Calculated properties

Within r2SCAN on r2SCAN+rVV10 geometries, a surface Ir atom (bonded to 9 Ir, and to Ir of the adsorbate; 1.2 Å below the adsorbate-free surface's top heavy atom; one of 3 alike) beside intact adsorbed (1,3-cyclohexadiene)(methylcyclopentadienyl)iridium on Ir(111), with a quarter layer of O in fcc hollows (2×2) (coverage 0.98 per nm²) (remark: partly dissociated, with a bond stretched by over 18%; a bond of the surface opens) is found to have a ground-state Bader charge of Ir of -0.07 e, a Bader charge on Ir in the core-hole state, including the charge of the hole of -0.23 e and a spread of the Ir 4f7/2 initial-state shifts across like atoms (highest minus lowest) of 0.18 eV.